First-principles data

bare NiSi(010), in the setting Pnma, whose b is the shortest axis, C atom (bonded to H, 2 C and Co, and to Si of the surface) of intact adsorbed CoCp(CO)2, coverage 0.89 per nm²
functional: RPBE ΔSCF on r2SCAN+rVV10 geometries
remark: not checked against measurements; the thin slab distorts; the surface is metastable, as it has a lower form; partly dissociated, with a bond stretched by over 18%
core-level C 1s binding-energy shift (relative to C bonded to H, 2 C and Co in gaseous CoCp(CO)2, after adding the adsorbate-free surface's work function): -2.29 eV

clean GaN(10-10) slab, C atom (bonded to H and 2 C, and to Ga of the surface; one of 2 alike) of intact adsorbed MgCp2, at a coverage of 1.01/nm²
functional: PBEsol ΔSCF on r2SCAN+rVV10 geometries
remark: not checked against measurements; partly dissociated, with a bond stretched by over 18%
C 1s CLS (zero at C attached to H, 2 C and Mg in gas-phase Mg(Cp)2): -0.64 eV

bare m-ZrO2(-111) surface, C atom (bonded to H, 2 C and Ru; one of 7 alike) of intact adsorbed Ru(EtCp)2, at a coverage of 0.75/nm²
functional: r2SCAN ΔSCF on r2SCAN+rVV10 geometries
remark: not checked against measurements
core-level C 1s binding-energy shift (relative to C bonded to H, 2 C and Ru in gaseous Ru(EtCp)2, a mean over 7 such atoms): 0.18 eV
initial-state part of the C 1s shift (relative to C bonded to H, 2 C and Ru in gaseous Ru(EtCp)2, a mean over 7 such atoms): 0.99 eV
final-state (screening) part of the C 1s shift (relative to C bonded to H, 2 C and Ru in gaseous Ru(EtCp)2, a mean over 7 such atoms): -0.81 eV

clean amorphous Al2O3 surface, C atom (bonded to 3 H and C; one of 2 alike) of intact adsorbed acetylacetone (enol), at a coverage of 0.90/nm²
functional: r2SCAN ΔSCF on r2SCAN+rVV10 geometries
remark: not checked against measurements; one small patch, and a learned potential made the glass; at best metastable, as a reacted form is lower
C 1s core-level shift relative to C bonded to 3 H and C in gas-phase Hacac, averaged over 2 such atoms: -0.20 eV
initial-state part of the C 1s shift (relative to C bonded to 3 H and C in gaseous Hacac, a mean over 2 such atoms): 0.41 eV
final-state (screening) part of the C 1s shift (relative to C bonded to 3 H and C in gaseous Hacac, a mean over 2 such atoms): -0.61 eV

Si0.5Ge0.5(100)-(2×1), with one Cl on each dimer atom, C atom (in C2H5; bonded to 3 H and C) of reacted ZnEt2 (split into C2H5ClZn (with Cl from the slab, on Cl) and C2H5 (on Ge)), coverage 0.82 per nm²
functional: r2SCAN ΔSCF on r2SCAN+rVV10 geometries
remark: not checked against measurements; one random arrangement of the alloy; other products may be lower
carbon 1s binding-energy shift relative to gas-phase Zn(C2H5)2 C bonded to 3 H and C: -0.58 eV
initial-state part of the C 1s shift (relative to C bonded to 3 H and C in gaseous ZnEt2): 1.09 eV
screening contribution to the C 1s CLS vs. C bonded to 3 H and C in gas-phase diethylzinc: -1.67 eV

h-boron nitride, N–C complex (N(B)–C(B)), at the measured lattice, charge -1, atom: C with 3 N at 1.28 to 1.42 Å, part of the defect
functional: r2SCAN ΔSCF
remark: such values missed their lab check
C 1s core-level binding energy shift relative to substitutional C on the N site in charge state -1: 5.95 eV
C 1s BE shift due to initial-state effects, relative to the C-on-N defect at q = -1: 6.46 eV
final-state contribution to the C 1s core-level shift relative to C on the N site in charge state -1: -0.51 eV

2×1-reconstructed Ge(100) slab with both atoms of every dimer singly H-terminated, C atom (in C5H5Mg; bonded to H, 2 C and Mg; one of 5 alike) of the adsorbed product of the step Ge-H* + MgCp2 → Ge-Mg(C5H5)* + CpH, at a coverage of 0.78/nm²
functional: HSE06 ΔSCF on r2SCAN+rVV10 geometries
remark: not checked against measurements; the product may have lower forms
C 1s CLS (zero at C attached to H, 2 C and Mg in gas-phase Mg(Cp)2): -0.47 eV

(101)-oriented α-cristobalite SiO2 with surface concentrations of 2.4 × 10¹⁴ OSi(CH3)3/cm² and 2.4 × 10¹⁴ OH/cm², C atom (in a molecule with no bond to the surface; bonded to 3 H and S) of intact adsorbed MeSO3H, at a coverage of 0.61/nm²
functional: HSE06 ΔSCF on r2SCAN+rVV10 geometries
remark: not checked against measurements; one of several forms of this termination
C 1s core-level shift (CLS) referenced to C with 3 H and one S as bonded neighbors in the free methanesulfonic acid molecule: -1.24 eV

clean TiN(100) slab, C atom (in C2H6N; bonded to 3 H and N; C-N 1.46 Å; one of 3 alike) of the adsorbed product of the step Hf(NMe2)3* → Hf(NMe2)2* + NMe2* (earlier: Hf(NMe2)4 dissociates at its bond to NMe2), at a coverage of 0.86/nm²
functional: r2SCAN ΔSCF on r2SCAN+rVV10 geometries
remark: not checked against measurements; the program warned about the relaxation's electronic state; the product may have lower forms
core-level C 1s binding-energy shift (relative to C bonded to 3 H and N in gaseous Hf(NMe2)4, a mean over 8 such atoms, after adding the adsorbate-free surface's work function): -2.38 eV
initial-state part of the C 1s shift (relative to C bonded to 3 H and N in gaseous Hf(NMe2)4, a mean over 8 such atoms, after adding the adsorbate-free surface's work function): -0.30 eV
final-state (screening) part of the C 1s shift (relative to C bonded to 3 H and N in gaseous Hf(NMe2)4, a mean over 8 such atoms, after adding the adsorbate-free surface's work function): -2.08 eV

clean Cu2O(111) slab, C atom (in C2F3O2; bonded to 2 O and C) of reacted CF3COOH (split into C2F3O2 (on Cu) and H (on O)), at a coverage of 0.81/nm²
functional: PBEsol ΔSCF on r2SCAN+rVV10 geometries
remark: not checked against measurements; another termination may be more stable; the surface is metastable, as it has a lower form; includes a rearrangement of the slab; other products may be lower; less sure, as electrons probably drifted into a level that the hole pulls down
ΔEB(C 1s) relative to C coordinated by 2 O and one C in CF3COOH gas: -3.30 eV

clean Cu(111) surface, C atom (bonded to O and Ni, and to Cu of the surface; one of 3 alike) of intact adsorbed Ni(CO)4, at a coverage of 1.14/nm²
functional: PBEsol ΔSCF on r2SCAN+rVV10 geometries
remark: not checked against measurements
C 1s CLS with the bare substrate's work function added, vs. gaseous Ni(CO)4 (C site bonded to O and Ni): -2.98 eV

hydroxylated monoclinic HfO2(-111) surface (2.3 terminal OH/nm², 2.3 bridging OH/nm²), C atom (bonded to O and 3 C) of intact adsorbed tBuOH, at a coverage of 0.76/nm²
functional: HSE06 ΔSCF on r2SCAN+rVV10 geometries
remark: not checked against measurements
core-level C 1s binding-energy shift (relative to C bonded to O and 3 C in gaseous tBuOH): -0.27 eV